First-principles data

[HSE] C13H13OP [Pc]: theoretical bandgap = 4.64 eV
[r²SCAN] SrPdBN [P4/nmm]: average Bader volume of Sr = 17.1 Å^3, average Bader volume of Pd = 17.6 Å^3, average Bader volume of B = 5.8 Å^3, average Bader volume of N = 18.7 Å^3
[r²SCAN] Sr6Nb2O11 [P1]: dNN(Nb–O) = 1.87 Å, dNN(Sr–O) = 2.40 Å
[r²SCAN] Mn2Ni5Ge [Pbam]: magnetization M = 1.28 μ_B/atom
[r2SCAN+rVV10 shifted to the HSE06 gap] Na4OAt2 [I4/mmm]: refractive index in the long-wavelength limit = 1.92, high-frequency relative permittivity = 3.69, refractive index at 589 nm = 2.00, optical birefringence (λ → ∞) = 0.003, birefringence Δn at 589 nm = 0.004, Vd = 16
[r2SCAN+rVV10] C24H32N2O4 [P-1]: dNN(H–O) = 1.03 Å, dNN(C–H) = 1.08 Å, dNN(C–N) = 1.28 Å, dNN(C–O) = 1.33 Å, dNN(C–C) = 1.38 Å
[r²SCAN] Ag4Cl3F2 [C2/c]: Drude plasma energy ħΩ_p = 1.07 eV, r.m.s. Fermi speed = 1.96 ×10⁵ m/s, resistivity–mean free path product (ρλ) = 88.4 ×10⁻¹⁶ Ω m², minimum plasma energy ħω_p = 0.48 eV, maximum plasma energy ħω_p = 1.60 eV, ρλ along the most favorable axis = 40.9 ×10⁻¹⁶ Ω m²
[r2SCAN+rVV10] RbCuInCl6 [C2]: effective mass of electrons at an angle of 5° to [101] = 8.4 mₑ, me*[010] = 8.5 mₑ, me* along [10−1] = 24 mₑ
[r²SCAN] Mg2Pd3Pt [Cmmm]: formation energy per atom = -0.59 eV per atom
[r2SCAN+rVV10] W2MoTe2Se4 [P3m1]: mn* parallel to the (001) plane = 0.34 mₑ, electron effective mass along c = 8.4 mₑ
[HSE] Tl2Mn2CrS6 [C2/m]: theoretical bandgap = 0.00 eV
[r²SCAN] MnGaAm3S7 [P63]: abs(m_spin) on Am (SOC) = 5.75 μB, total spin moment (SOC included) = 17.53 μB per formula unit